Simulation summary

F6FeNi (space group No. 148) by DFT (PBEsol) => transverse elastic wave velocity in the polycrystal 2.893 km/s, Debye temperature ΘD from the average sound velocity 414.8 K
AlB3P2As2 (space group P3m1), -2% biaxial strain in the (0001) plane by hybrid DFT (HSE06) (remark: without LO-TO splitting) => maximum zone-center phonon frequency (no LO-TO splitting) 774 cm-1